DFT-r2SCAN run on MnPd5 in Amm2, neutral Pd vacancy (site 1 of 3), 36-atom cell finished: density of electronic states g(E) within roughly 0.4 eV on either side of the Fermi level = 1.073 states/eV per atom, total spin moment per cell = 0.038 μ_B, largest on-site spin moment = 4.172 μ_B
DFT-HSE06 run on In4PAsSb2 in I-42m, substitutional tin on the indium site (Sn_{In}), 1 in every 16 substituted (remark: doubtful: it includes the strain energy of another functional's geometry) finished: substitution energy = 1.0 eV